At the r2SCAN level, the Pd5AgHg2 (001) surface (P4/mmm) shows a surface energy of 1.43 J m-2.
At the G₀W₀@r2SCAN, before the exciton level, ZrMo2O8 (C2/m) shows a computed G₀W₀ quasiparticle gap (excitonic effects neglected) of 4.81 eV.
At the r2SCAN level, WRe2N (P-6m2) shows a shear modulus of elasticity of 206 GPa and a Young's modulus of 526 GPa.
According to r2SCAN, MgSc2O4 (Fd-3m) has a volume per atom of 11.9 Å³ per atom.